Calculated properties

With r2SCAN, we obtain for Al substituting for Co at the Σ9 (221)[1-10] symmetric tilt grain boundary in fluorite CoSi2 (one impurity atom per 1.27 nm²) (remark: not checked against measurements) an impurity segregation energy at the most favourable site with respect to a substitutional lattice site in bulk CoSi2 (negative = exothermic) of -0.81 eV.
With r2SCAN, we obtain for As incorporated on the Si sublattice where Si-terminated CoSi2(111) meets β-Si3N4(0001) in a coincidence lattice (solute at an Si site, 0.7 Å from the interface plane, 0.49 nm² of interface per solute atom, matching 4:1 surface unit cells, rotated 0°, Si3N4 at -1.2% and -1.2% strain) (remark: not checked against measurements; an idealized interface, with no sites tried inside the Si3N4) a bulk-to-segregation-site energy difference for the solute, substitutional in bulk CoSi2 as reference (negative = exothermic segregation) of 0.38 eV.
Calculations on Ti replacing Si at the coincidence-lattice interface between Si-terminated CoSi2(111) and Ta-terminated TaN(0001) in the WC structure (1 solute per 0.86 nm², 7:12 surface unit cell match, twist angle 10.9°, TaN strain -2.2% and -2.2%) with PBEsol (remark: not checked against measurements; an idealized interface, with no sites tried inside the TaN) yield an impurity segregation energy at the most favourable site with respect to a substitutional lattice site in bulk CoSi2 (negative = exothermic) of -0.57 eV.